First-principles data

Compound, Symmetry, Case, Theory, Remark, Result
Ta5RhPt4(101) surface, P4/mmm, 5.5 Å thin film, EV93, -, calculated band gap 0.00 eV
ScSbSe3, P21/m, -, r2SCAN+D3(BJ), -, energy of formation -1.12 eV/atom
Mg3Zn3Se4Te2, P3m1, "Bi_{Te} center (site 1 of 2), 1 out of 6", r2SCAN+D4, "doubtful: the moment doesn't fit the electron count, so bands are partly filled on this k-mesh", net spin moment of the cell 0.556 μB; largest spin moment on one atom 0.120 μB
Zn2SSe, Pm, -, PBE0, -, calculated widest gap near the Fermi level 3.350 eV; calculated gap between filled and empty levels 3.350 eV